First-principles data

cubic ordered Sr0.75Ca0.25Cl2 (Pm-3m, no. 221) by r2SCAN meta-GGA → enthalpy of formation -2.8 eV atom⁻¹
RhPtAs (F-43m) by r2SCAN meta-GGA → enthalpy of formation -0.3 eV atom⁻¹
orthorhombic Pb2SnSeTe2 (Imm2, no. 44) by DFT (PBEsol) → enthalpy of formation -0.4 eV atom⁻¹
tetragonal WRu2Ni (I4/mmm, no. 139) by SCAN (remark: doubtful: it includes the strain energy of another functional's geometry) → enthalpy of formation 0.0 eV atom⁻¹